AlNiTb (P$\bar{6}$2m, hexagonal) was studied in r2SCAN meta-GGA, where its modulus of elasticity in shear equals 39.5 GPa, its Young's modulus equals 104 GPa, its Poisson coefficient equals 0.32, its calculated density equals 7.53 g cm⁻³, its bulk modulus equals 97.4 GPa and its elastic anisotropy (universal index) equals 0.74.
In$_{2}$O$_{6}$W (Pnnm, orthorhombic) was studied in r2SCAN meta-GGA, where its modulus of elasticity in shear equals 47.7 GPa, its Young's modulus equals 127 GPa, its Poisson coefficient equals 0.33, its calculated density equals 7.05 g cm⁻³, its bulk modulus equals 107 GPa and its elastic anisotropy (universal index) equals 1.1.
Within r2SCAN+rVV10, BaSr2Te3 (P-3m1) is found to have a modulus of elasticity in shear of 21.4 GPa, a Young's modulus of 53.4 GPa, a Poisson coefficient of 0.25, a calculated density of 4.93 g cm⁻³, a bulk modulus of 35.1 GPa and an elastic anisotropy (universal index) of 1.2.
Ge$_{2}$In$_{5}$Sr$_{4}$ (P2/m, monoclinic) was studied in r2SCAN meta-GGA, where its modulus of elasticity in shear equals 21.3 GPa, its Young's modulus equals 53.7 GPa, its Poisson coefficient equals 0.26, its calculated density equals 5.26 g cm⁻³, its bulk modulus equals 37.4 GPa and its elastic anisotropy (universal index) equals 0.30.
Sb$_{2}$Si$_{2}$Ti$_{5}$ (Cmce, orthorhombic) was studied in r2SCAN meta-GGA, where its modulus of elasticity in shear equals 52.9 GPa, its Young's modulus equals 139 GPa, its Poisson coefficient equals 0.31, its calculated density equals 5.69 g cm⁻³, its bulk modulus equals 122 GPa and its elastic anisotropy (universal index) equals 1.4.
Within r2SCAN meta-GGA, AuInPt$_{6}$ (P4/mmm, tetragonal) is found to have a modulus of elasticity in shear of 48.4 GPa, a Young's modulus of 136 GPa, a Poisson coefficient of 0.40, a calculated density of 19.3 g cm⁻³, a bulk modulus of 229 GPa and an elastic anisotropy (universal index) of 0.42.
Within r2SCAN meta-GGA, Co$_{2}$P (Pm, monoclinic) is found to have a modulus of elasticity in shear of 101 GPa, a Young's modulus of 264 GPa, a Poisson coefficient of 0.30, a calculated density of 7.77 g cm⁻³, a bulk modulus of 222 GPa and an elastic anisotropy (universal index) of 0.23. Experiment gives Co2P (Pnma) a density of 7.55 g/cm³ (X-ray).
Within r2SCAN meta-GGA, CFe$_{2}$MnSn (C2/m, monoclinic) is found to have a modulus of elasticity in shear of 77.2 GPa, a Young's modulus of 193 GPa, a Poisson coefficient of 0.25, a calculated density of 7.82 g cm⁻³, a bulk modulus of 129 GPa and an elastic anisotropy (universal index) of 0.21.
Within r2SCAN meta-GGA, Ca3Ni2Ge4 (C2/m) is found to have a modulus of elasticity in shear of 40.6 GPa, a Young's modulus of 102 GPa, a Poisson coefficient of 0.25, a calculated density of 4.96 g cm⁻³, a bulk modulus of 67.7 GPa and an elastic anisotropy (universal index) of 0.46.
Ni$_{3}$Si$_{3}$Y (I4/mmm, tetragonal) was studied in r2SCAN meta-GGA, where its modulus of elasticity in shear equals 80.2 GPa, its Young's modulus equals 207 GPa, its Poisson coefficient equals 0.29, its calculated density equals 6.11 g cm⁻³, its bulk modulus equals 163 GPa and its elastic anisotropy (universal index) equals 0.45.
Cu$_{3}$GaO$_{14}$V$_{4}$ (P1, triclinic) was studied in r2SCAN+U, where its modulus of elasticity in shear equals 31.4 GPa, its Young's modulus equals 81.1 GPa, its Poisson coefficient equals 0.29, its calculated density equals 3.98 g cm⁻³, its bulk modulus equals 51.2 GPa and its elastic anisotropy (universal index) equals 1.9.
In$_{2}$SrY (P4/mmm, tetragonal) was studied in r2SCAN meta-GGA, where its modulus of elasticity in shear equals 21.8 GPa, its Young's modulus equals 55.8 GPa, its Poisson coefficient equals 0.28, its calculated density equals 5.67 g cm⁻³, its bulk modulus equals 42.6 GPa and its elastic anisotropy (universal index) equals 2.9.
Within r2SCAN meta-GGA, Ru$_{5}$Ti$_{4}$Y (P4/mmm, tetragonal) is found to have a modulus of elasticity in shear of 93.3 GPa, a Young's modulus of 242 GPa, a Poisson coefficient of 0.29, a calculated density of 8.48 g cm⁻³, a bulk modulus of 196 GPa and an elastic anisotropy (universal index) of 0.51.
Ca$_{2}$MoNbO$_{6}$ (P2$_{1}$/c, monoclinic) was studied in r2SCAN+U, where its modulus of elasticity in shear equals 87.2 GPa, its Young's modulus equals 224 GPa, its Poisson coefficient equals 0.28, its calculated density equals 4.95 g cm⁻³, its bulk modulus equals 172 GPa and its elastic anisotropy (universal index) equals 0.35.
GaRhSr$_{2}$ (R3m, rhombohedral) was studied in r2SCAN+rVV10, where its modulus of elasticity in shear equals 9.4 GPa, its Young's modulus equals 25.6 GPa, its Poisson coefficient equals 0.36, its calculated density equals 4.46 g cm⁻³, its bulk modulus equals 26.5 GPa and its elastic anisotropy (universal index) equals 2.7.
Within r2SCAN meta-GGA, Ca$_{2}$IrRhZn (Imm2, orthorhombic) is found to have a modulus of elasticity in shear of 35.4 GPa, a Young's modulus of 93.5 GPa, a Poisson coefficient of 0.32, a calculated density of 7.21 g cm⁻³, a bulk modulus of 81.5 GPa and an elastic anisotropy (universal index) of 0.73.
Within r2SCAN+rVV10, SbTeU (P4/nmm, tetragonal) is found to have a modulus of elasticity in shear of 41.1 GPa, a Young's modulus of 102 GPa, a Poisson coefficient of 0.24, a calculated density of 9.36 g cm⁻³, a bulk modulus of 65.9 GPa and an elastic anisotropy (universal index) of 0.51.
Sr2Ni(BO3)2 (C2/m) was studied in r2SCAN+U, where its modulus of elasticity in shear equals 52.8 GPa, its Young's modulus equals 137 GPa, its Poisson coefficient equals 0.30, its calculated density equals 4.71 g cm⁻³, its bulk modulus equals 108 GPa and its elastic anisotropy (universal index) equals 2.0.
Ca$_{3}$In$_{3}$PtSi$_{2}$ (P$\bar{6}$2m, hexagonal) was studied in r2SCAN meta-GGA, where its modulus of elasticity in shear equals 45.8 GPa, its Young's modulus equals 113 GPa, its Poisson coefficient equals 0.23, its calculated density equals 5.87 g cm⁻³, its bulk modulus equals 69.1 GPa and its elastic anisotropy (universal index) equals 0.32.
Within r2SCAN+rVV10, CsHS (I4/m, tetragonal) is found to have a modulus of elasticity in shear of 11.7 GPa, a Young's modulus of 29.0 GPa, a Poisson coefficient of 0.24, a calculated density of 3.65 g cm⁻³, a bulk modulus of 18.3 GPa and an elastic anisotropy (universal index) of 0.12.
Cl$_{5}$O$_{6}$Si$_{2}$Y$_{3}$ (C2/m, monoclinic) was studied in r2SCAN meta-GGA, where its modulus of elasticity in shear equals 30.1 GPa, its Young's modulus equals 77.2 GPa, its Poisson coefficient equals 0.28, its calculated density equals 3.19 g cm⁻³, its bulk modulus equals 57.9 GPa and its elastic anisotropy (universal index) equals 1.3.
Within r2SCAN meta-GGA, Mn$_{3}$Ti$_{3}$V$_{2}$ (Immm, orthorhombic) is found to have a modulus of elasticity in shear of 71.0 GPa, a Young's modulus of 173 GPa, a Poisson coefficient of 0.22, a calculated density of 6.25 g cm⁻³, a bulk modulus of 101 GPa and an elastic anisotropy (universal index) of 0.36.
Within r2SCAN meta-GGA, Co$_{3}$Ga$_{2}$ (P4/mmm, tetragonal) is found to have a modulus of elasticity in shear of 72.5 GPa, a Young's modulus of 192 GPa, a Poisson coefficient of 0.32, a calculated density of 9.06 g cm⁻³, a bulk modulus of 182 GPa and an elastic anisotropy (universal index) of 2.9.
SrRhCuZn (R3m) was studied in r2SCAN meta-GGA, where its modulus of elasticity in shear equals 27.4 GPa, its Young's modulus equals 71.9 GPa, its Poisson coefficient equals 0.31, its calculated density equals 6.32 g cm⁻³, its bulk modulus equals 60.5 GPa and its elastic anisotropy (universal index) equals 2.4.
Sr2YCu2GaO7 (Ima2) was studied in r2SCAN meta-GGA, where its modulus of elasticity in shear equals 64.0 GPa, its Young's modulus equals 164 GPa, its Poisson coefficient equals 0.28, its calculated density equals 5.67 g cm⁻³, its bulk modulus equals 124 GPa and its elastic anisotropy (universal index) equals 0.24. Experiment gives it a density of 5.678 g/cm³ (single crystal, 153 K, X-ray density, single-crystal X-ray diffraction).
AgRbSe$_{4}$ (P2$_{1}$2$_{1}$2$_{1}$, orthorhombic) was studied in r2SCAN+rVV10, where its modulus of elasticity in shear equals 11.0 GPa, its Young's modulus equals 27.8 GPa, its Poisson coefficient equals 0.27, its calculated density equals 4.99 g cm⁻³, its bulk modulus equals 19.4 GPa and its elastic anisotropy (universal index) equals 0.41.
Within r2SCAN meta-GGA, AgGa$_{3}$La$_{2}$ (P3m1, trigonal) is found to have a modulus of elasticity in shear of 35.3 GPa, a Young's modulus of 89.7 GPa, a Poisson coefficient of 0.27, a calculated density of 6.85 g cm⁻³, a bulk modulus of 63.2 GPa and an elastic anisotropy (universal index) of 0.72.
Within r2SCAN meta-GGA, Ca$_{2}$InIr$_{2}$Sn$_{3}$ (Cm, monoclinic) is found to have a modulus of elasticity in shear of 42.1 GPa, a Young's modulus of 108 GPa, a Poisson coefficient of 0.28, a calculated density of 8.72 g cm⁻³, a bulk modulus of 82.2 GPa and an elastic anisotropy (universal index) of 0.75.
RhPTe (P213) was studied in r2SCAN meta-GGA, where its modulus of elasticity in shear equals 94.2 GPa, its Young's modulus equals 231 GPa, its Poisson coefficient equals 0.23, its calculated density equals 7.79 g cm⁻³, its bulk modulus equals 141 GPa and its elastic anisotropy (universal index) equals 0.27.
Within r2SCAN meta-GGA, Cu$_{2}$La$_{3}$Ni$_{2}$Si$_{4}$ (Immm, orthorhombic) is found to have a modulus of elasticity in shear of 54.6 GPa, a Young's modulus of 139 GPa, a Poisson coefficient of 0.28, a calculated density of 6.17 g cm⁻³, a bulk modulus of 103 GPa and an elastic anisotropy (universal index) of 0.06.
Within r2SCAN+rVV10, La$_{4}$N$_{3}$ (R$\bar{3}$m, rhombohedral) is found to have a modulus of elasticity in shear of 24.3 GPa, a Young's modulus of 65.5 GPa, a Poisson coefficient of 0.35, a calculated density of 6.52 g cm⁻³, a bulk modulus of 72.1 GPa and an elastic anisotropy (universal index) of 4.3.
Within r2SCAN meta-GGA, LaNi$_{4}$Sb$_{2}$ (P4$_{2}$/mnm, tetragonal) is found to have a modulus of elasticity in shear of 46.2 GPa, a Young's modulus of 123 GPa, a Poisson coefficient of 0.33, a calculated density of 8.54 g cm⁻³, a bulk modulus of 118 GPa and an elastic anisotropy (universal index) of 0.69.